Calculated properties

r²SCAN+D4 run on Zr3P2SeI [R3m] finished: energy per unit area required to peel a layer from the bulk = 18.7 meV Å⁻², exfoliation energy per unit area without the van der Waals term = 8.3 meV Å⁻²